ωB97M-V//ωB97X-D3(BJ) gives the homogeneous gas-phase protolytic reaction between B(CH3)3 and CH3CH2OH producing B(CH3)2(OCH2CH3) and CH4 an Eckart tunnelling factor κ at 100 °C for the highest TS of 4.5, an Eckart tunnelling factor κ at 200 °C for the highest TS of 2.3, an Eckart tunnelling factor κ at 300 °C for the highest TS of 1.7 and an Eckart tunnelling factor κ at 400 °C for the highest TS of 1.5.
r2SCAN with HSE06 band edges gives a Ca-for-Zn substitution (Ca_Zn) in zinc-blende ZnS [No. 216] (in the growth that favours it most, with chemical potentials relative to the elements of -2.93 eV for Ca and 0 eV for Zn) (remark: not checked against measurements) an E_form at the VBM (q = +2) of 1.95 eV, an E_form at the VBM (q = 0) of 1.36 eV and a formation energy with the Fermi level at midgap of 1.36 eV.
HSE06 predicts that a Li-for-Ga substitution adjacent to a Sc-for-Ga substitution (Li_Ga–Sc_Ga) in Ga1 N1 (charge -1, spin 1/2, about C1 symmetry, nucleus: Sc with 4 N at 1.99 to 2.11 Å, part of the defect, 4.65 Å from the atom with the most spin) (remark: transition-metal guests' couplings missed their lab check) has a scandium-45 isotropic hyperfine constant of 0.70 MHz and an anisotropic hyperfine constant b of ⁴⁵Sc (A∥ = a + 2b) of 0.63 MHz.
r2SCAN+rVV10 + harmonic transition-state theory on rescaled r2SCAN geometries and vibrations gives F_i migration in N5 Ta4 [No. 87] (on the way F takes a site of N and pushes that atom out, in the fastest direction, along [001], under 1 bar each of HF and H2, as if the solution stayed dilute and no compound formed) (remark: not checked against measurements; one hop wasn't confirmed by a DFT saddle, so a barrier may be higher) a log₁₀[Φ/(atoms m⁻¹ s⁻¹)] at 100 °C of -59.7, a log₁₀[Φ/(atoms m⁻¹ s⁻¹)] at 400 °C of -25.1 and a log₁₀[Φ/(atoms m⁻¹ s⁻¹)] at 800 °C of -8.9.
rev-vdW-DF2 gives SiH3Cl adsorbed on Ru/Si-terminated CsCl-type RuSi(110) precovered with 6.2 CO per nm² (0.97 nm² cell) (remark: this method missed its lab check on clean surfaces; it may split as it lands; an adsorbed state may be short-lived) a change in adsorbate binding energy from the clean surface (positive = weakened, negative = strengthened) of 0.63 eV.
rev-vdW-DF2 gives iodine transfer from cyclo[CH(SiI3)CHCHCHCH]* to the mixed Si–Ti-terminated C54-TiSi2(131) surface (axes a < b < c), giving cyclo[CH(SiI2)CHCHCHCH]* + I* (remark: close to its periodic image, so may depend on the cell's size; it probably has a faster way to split) a length of the breaking Si-I bond in the transition state of 3.01 Å, a ν‡ (magnitude of the imaginary frequency, fixed slab) of 17 cm^-1, a net Bader charge of the adsorbate at the transition state of -1.79 e and a zero-point energy correction to the forward activation energy of -0.01 eV.
HSE06 gives an Al-for-Si substitution adjacent to a F interstitial (Al_Si–F_i) in 4H-SiC (on the hexagonal site of Si, net spin 0 μB at charge 0 and 1 μB at charge -1, in a metastable form at charge 0) (remark: one charge is never the lowest (negative U); the carrier changes its orbital on the way; one vibration describes it poorly; from an extrapolated curve; such barriers missed their lab check, and real ones can be far lower) a height of the crossing point above the initial-state minimum in the configuration coordinate diagram, electron capture at q = 0 of 1.08 eV.
r2SCAN+rVV10 gives a C atom (bonded to H, 2 C and Pt; one of 2 alike) of intact adsorbed Pt(MeCp)Me3 on clean Si(100)-p(2×2) surface with asymmetric dimers (coverage 0.85 per nm²) (remark: partly dissociated, with a bond stretched by over 18%; at best metastable, as a reacted form is lower) a C–H bond length of 1.09 Å, a minimum bond distance r_min(C–C) of 1.38 Å, a C-C bond length (max) of 1.46 Å, a C–Pt bond length of 2.41 Å and a height relative to the topmost heavy atom of the surface before adsorption of 3.4 Å.